{"formula": "InGaZnO₄ quenched into the amorphous state at 270 K ps⁻¹", "case": "O atom (bonded to 2 In and 1 Ga; 3.09 Å from the defect) at an O vacancy holding one H (charge -1; as H on metal; the missing O was bonded to 2 In and 2 Zn; nearest metals Zn at 1.8 Å, In at 2.1 Å, Zn at 2.1 Å, In at 2.4 Å and Ga at 3.3 Å)", "xc": "DFT (r2SCAN)", "remark": "such values missed their lab check; a learned potential made the glass; it may ionize in a larger cell; metals trap two of the electrons, and in HSE06 such forms are almost never as stable as charge +1", "¹⁷O C_Q [MHz]": 4.78, "electric-field-gradient (EFG) asymmetry η": 0.33}
{"formula": "amorphous In-Zn-O with In:Zn = 1:3", "case": "O atom (bonded to 3 In and 1 Zn; 3.58 Å from the defect) at an O vacancy holding two H (charge 0; as two H on metals; the missing O was bonded to 1 In and 3 Zn; nearest metals Zn at 2.1 Å, Zn at 2.1 Å, Zn at 2.3 Å, In at 2.3 Å and Zn at 3.2 Å)", "xc": "DFT (r2SCAN)", "remark": "such values missed their lab check; a learned potential made the glass", "¹⁷O C_Q [MHz]": 3.26, "electric-field-gradient (EFG) asymmetry η": 0.83}
{"formula": "non-crystalline In–Ga–Zn oxide with [In]:[Ga]:[Zn] = 3:1:2", "case": "O atom (bonded to 1 In, 1 Ga and 1 Zn at 1.86 to 2.18 Å), defect-free, quenched sample 6", "xc": "LAK on r2SCAN geometries", "remark": "such values missed their lab check; a learned potential made the glass", "¹⁷O C_Q [MHz]": 3.32}
{"formula": "non-crystalline In–Ga–Zn oxide with [In]:[Ga]:[Zn] = 2:1:1", "case": "O atom (bonded to 2 In, 1 Ga and 1 Zn; 2.86 Å from the defect) at interstitial H (charge +1; as a hydroxyl; nearest metals Ga at 2.4 Å, In at 2.5 Å, Zn at 2.6 Å, In at 2.6 Å and Zn at 3.0 Å)", "xc": "DFT (r2SCAN)", "remark": "such values missed their lab check; a learned potential made the glass", "¹⁷O C_Q [MHz]": 2.22, "electric-field-gradient (EFG) asymmetry η": 0.58}
{"formula": "non-crystalline In–Ga–Zn oxide with [In]:[Ga]:[Zn] = 1:2:1", "case": "O atom (neighbours Ga at 1.86 Å (which has 3 O), Ga at 1.89 Å (5 O), Zn at 1.93 Å (4 O); 2.48 Å from the defect) at an O vacancy (charge 0; the missing O was bonded to 2 Ga and 1 Zn; nearest metals Ga at 1.5 Å, Ga at 1.6 Å, Zn at 2.1 Å, Zn at 3.4 Å and Ga at 3.5 Å)", "xc": "DFT (r2SCAN)", "remark": "such values missed their lab check; a learned potential made the glass; the sign means little, as η is near 1", "¹⁷O C_Q [MHz]": -5.43, "electric-field-gradient (EFG) asymmetry η": 1}
{"formula": "amorphous In-Ga-Zn oxide (In:Ga:Zn = 1:1:2)", "case": "O atom (bonded to 2 Ga and 1 Zn at 1.91 to 1.95 Å), defect-free, quenched sample 6", "xc": "DFT (r2SCAN)", "remark": "such values missed their lab check; a learned potential made the glass", "¹⁷O C_Q [MHz]": 4.56, "electric-field-gradient (EFG) asymmetry η": 0.67}
{"formula": "amorphous In-Ga-O with In:Ga = 1:1", "case": "O atom (bonded to 1 In and 2 Ga; 3.19 Å from the defect) at interstitial H (charge -1; as H on metal; nearest metals In at 1.8 Å, Ga at 2.1 Å, In at 2.3 Å, Ga at 3.3 Å and In at 3.4 Å)", "xc": "DFT (r2SCAN)", "remark": "such values missed their lab check; a learned potential made the glass; usually not the lowest form at this charge", "¹⁷O C_Q [MHz]": 5.18, "electric-field-gradient (EFG) asymmetry η": 0.72}
{"formula": "amorphous Ga-Zn oxide (Ga:Zn = 1:2)", "case": "O atom (bonded to 4 Zn at 1.94 to 2.12 Å), defect-free, quenched sample 1", "xc": "HSE06 on r2SCAN geometries", "remark": "such values missed their lab check; a learned potential made the glass", "¹⁷O C_Q [MHz]": 5.25}
{"formula": "non-crystalline In–Ga–Zn oxide with [In]:[Ga]:[Zn] = 5:1:3", "case": "O atom (bonded to 2 In and 1 Ga; to 3 In and 1 Zn without the defect; 1.88 Å from the defect) at interstitial H (charge -1; as a hydroxyl; nearest metals In at 2.5 Å, In at 2.6 Å, In at 2.6 Å, In at 2.7 Å and Zn at 3.4 Å)", "xc": "DFT (r2SCAN)", "remark": "such values missed their lab check; a learned potential made the glass; it may ionize in a larger cell; metals trap two of the electrons, and in HSE06 such forms are almost never as stable as charge +1; includes a lasting rearrangement of the glass", "¹⁷O C_Q [MHz]": 4.75, "electric-field-gradient (EFG) asymmetry η": 0.16}
{"formula": "non-crystalline In–Ga–Zn oxide with [In]:[Ga]:[Zn] = 1:3:2", "case": "O atom (bonded to 3 Ga; 2.69 Å from the defect) at an O vacancy (charge 0; the missing O was bonded to 3 Ga; nearest metals Ga at 1.4 Å, Ga at 1.7 Å, Ga at 2.1 Å, Ga at 3.5 Å and Ga at 3.5 Å)", "xc": "HSE06 on r2SCAN geometries", "remark": "such values missed their lab check; a learned potential made the glass", "¹⁷O C_Q [MHz]": 5.00}
{"formula": "non-crystalline In–Ga–Zn oxide with [In]:[Ga]:[Zn] = 1:1:4", "case": "O atom (bonded to 3 In and 1 Zn; 3.14 Å from the defect) at an O vacancy (charge 0; the missing O was bonded to 2 In and 2 Zn; nearest metals In at 1.8 Å, In at 2.2 Å, Zn at 2.4 Å, Zn at 3.0 Å and Zn at 3.4 Å)", "xc": "LAK on r2SCAN geometries", "remark": "such values missed their lab check; a learned potential made the glass; it may ionize in a larger cell", "¹⁷O C_Q [MHz]": 2.51}
{"formula": "amorphous In-Ga-Zn oxide (In:Ga:Zn = 2:3:1)", "case": "O atom (bonded to 2 In and 1 Ga; 3.80 Å from the defect) at an O vacancy holding one H (charge +1; as H on metal; the missing O was bonded to 2 In, 1 Ga and 1 Zn; nearest metals Ga at 1.8 Å, In at 2.1 Å, Zn at 2.5 Å, In at 2.5 Å and In at 3.6 Å)", "xc": "DFT (r2SCAN)", "remark": "such values missed their lab check; a learned potential made the glass", "¹⁷O C_Q [MHz]": 5.20, "electric-field-gradient (EFG) asymmetry η": 0.28}
{"formula": "non-crystalline In–Ga–Zn oxide with [In]:[Ga]:[Zn] = 1:3:6", "case": "O atom (bonded to 2 Ga and 2 Zn; 2.78 Å from the defect) at interstitial H (charge -1; as a hydroxyl; nearest metals Zn at 2.5 Å, Zn at 2.6 Å, Zn at 2.7 Å, Ga at 2.8 Å and Ga at 2.8 Å)", "xc": "LAK on r2SCAN geometries", "remark": "such values missed their lab check; a learned potential made the glass; metals trap two of the electrons, and in HSE06 such forms are almost never as stable as charge +1", "¹⁷O C_Q [MHz]": -2.80}
{"formula": "In₂O₃ with an amorphous structure", "case": "O atom (bonded to 4 In at 2.12 to 2.22 Å), defect-free, quenched sample 2", "xc": "LAK on r2SCAN geometries", "remark": "such values missed their lab check; a learned potential made the glass", "¹⁷O C_Q [MHz]": -1.99}
{"formula": "non-crystalline In–Ga–Zn oxide with [In]:[Ga]:[Zn] = 4:2:3", "case": "O atom (bonded to 3 In and 1 Ga; to 2 In and 1 Ga without the defect; 2.85 Å from the defect) at an O vacancy (charge 0; the missing O was bonded to 1 In, 1 Ga and 1 Zn; nearest metals In at 1.4 Å, Zn at 1.9 Å, Zn at 2.7 Å, Ga at 3.1 Å and In at 3.4 Å)", "xc": "HSE06 on r2SCAN geometries", "remark": "such values missed their lab check; a learned potential made the glass", "¹⁷O C_Q [MHz]": -3.04}
{"formula": "amorphous Ga-Zn oxide (Ga:Zn = 1:5)", "case": "O atom (bonded to 4 Zn; 3.01 Å from the defect) at an O vacancy holding one H (charge +1; as H on metal; the missing O was bonded to 2 Ga and 1 Zn; nearest metals Ga at 1.7 Å, Zn at 1.8 Å, Ga at 3.0 Å, Zn at 3.5 Å and Zn at 3.5 Å)", "xc": "HSE06 on r2SCAN geometries", "remark": "such values missed their lab check; a learned potential made the glass; includes a lasting rearrangement of the glass", "¹⁷O C_Q [MHz]": -1.67}